Simulation summary

formula; symmetry; case; theory; result
tetragonal Au1 Ba1 Ge2 In1; I4mm; tin-on-germanium substitution, substituted fraction x = 1/10; HSE12s; D(E) averaged from about 0.4 eV below to about 0.4 eV above EF 0.319 states/eV per atom
cubic Al4 Nb1 Zr1; F-43m; titanium-on-zirconium substitution, substituted fraction x = 1/4; HSE12; D(E) averaged from about 0.4 eV below to about 0.4 eV above EF 0.314 states/eV per atom
monoclinic Au5 Ga2 Pb1 Sn1; Cm; -; DFT-PBEsol; volume 20 Å^3/atom
monoclinic As2 Ga3 In1 N2; Cm; (010) surface, 3.6 Å thin film; DFT-r2SCAN; surface energy σ 0.0 J m-2